Formula  Space group  System  Method  Theoretical VBM–CBM gap [eV]
V8Cr  I4/mmm  -  HSE06  0.0
rubidium cobalt selenide (RbCo2Se2)  #139  -  HSE06  0.0
Ni-Zn-Ga compound Ni6Zn8Ga  #148  -  HSE12s  0.0
Hf-Au-Zn compound Hf2Au8Zn  #71  (001)-oriented surface, slab thickness = 12.7 Å  HSE06  0.0
scandium bismuth selenide (Sc2BiSe)  #166  -  PBEsol  0.0
ordered Ge0.75Si0.25O2  #10  -  GW (G₀W₀@r2SCAN)  5.1
Ta2W3  R-3m  (11-20) surface, 9.0 Å film  PBEsol  0.0
calcium cobalt silicide (CaCo2Si2)  -  (100)-cut slab, around 10 Å in thickness  MS0  0.0
hafnium aluminum boride (Hf2AlB6)  -  (10-10)-cut slab, ~9 Å slab cut parallel to {11-20} of the hexagonal parent structure, with Ti occupying the outermost Hf sites  HSE06  0.0
lanthanum chromium nickel oxide (La2CrNiO6)  #148  -  TASK  0.0
CaNiPN  -  (100)-cut slab, around 7 Å in thickness, indices relative to the ordered structure's axes, outermost Ca exchanged for Ba  r2SCAN  0.0
Fe-Pt-Ni compound Fe4Pt3Ni  #123  (110)-oriented surface, slab thickness = 3.8 Å  PBEsol  0.0